Simulation summary

optB86b-vdW on r2SCAN geometries gives interstitial Cu (Cu(i)) in TiB2 in P6/mmm, No. 191 (remark: not checked against measurements; may not be converged with the cell's size; it pushes an atom of B off its site) a Cu defect formation energy (reference: elemental bulk Cu) of 7.93 eV.
RPBE on r2SCAN geometries predicts that a W substitutional (W(Os)) in Os in P6_3/mmc, No. 194 (remark: not checked against measurements) has a W defect formation energy (reference: elemental bulk W) of -0.32 eV.
r2SCAN+rVV10 on r2SCAN geometries predicts that one excess Al atom in organosilicate low-k dielectric (SiCOH) with 1/4 of bridges as CH2 (charge state q = +1, electron chemical potential at midgap, average over the cells' most stable sites) (remark: not checked against measurements; the glass is a bond-switching model) has a formation energy in the Al-rich limit (bulk Al reference) of 0.81 eV and an insertion energy relative to an isolated Al atom of -2.92 eV.
r2SCAN+rVV10 predicts that one HCl molecule in Si42C10O64 model of amorphous silicon oxycarbide containing 9 at.% carbon and no hydrogen (site of lowest insertion energy in one supercell, nearest atom of the unperturbed glass 2.96 Å from its center, tightest contact H–O 1.70 Å) (remark: not checked against measurements; the glass is a bond-switching model; for the intact gas, which may also react with the glass) has an incorporation energy relative to the isolated gas species (negative if bound) of -0.55 eV and a ZPE correction to E_sol of 0.05 eV.
PBEsol on r2SCAN geometries predicts that an interstitial Bi in fluorinated silica glass (SiOF) containing 7% F (charge state q = -1, electron chemical potential at midgap, average over the cells' most stable sites) (remark: not checked against measurements; the glass is a bond-switching model) has a formation energy in the Bi-rich limit (bulk Bi reference) of 5.13 eV and an insertion energy relative to an isolated Bi atom of 2.23 eV.
r2SCAN on r2SCAN+rVV10 geometries predicts that one Ar atom in amorphous HfSiO4 (at one cell's lowest site, centred 2.63 Å from the nearest atom of the undisturbed glass, closest contact Ar to O 2.77 Å) (remark: not checked against measurements; a learned potential made the glass) has an incorporation energy relative to the isolated gas species (negative if bound) of 0.29 eV.
DFT (r2SCAN) gives interstitial H (H(i)) in Ir in Fm-3m, No. 225 (lowest-energy site, H coordinated by 6 Ir, relative to gas-phase H2) a solution energy E_sol excluding zero-point energy of 1.06 eV and a ZPE-corrected solution energy of 1.01 eV.
PBEsol on r2SCAN geometries predicts that Zn on Si's site in NiSi in Pnma (rich limits set by the pure elements or spontaneous vacancies, ignoring other compounds) (remark: not checked against measurements) has a solution energy of Zn under Ni-rich conditions, relative to bulk Zn of -0.46 eV and a solution energy of Zn under Si-rich conditions, relative to bulk Zn of 0.72 eV.